Formula & Symmetry & Theory & Volume [Å³ per atom] \\
\hline
Sb2OSTe & C2/m & SevenNet-0+D3(BJ) (machine-learned potential) & 23.8 \\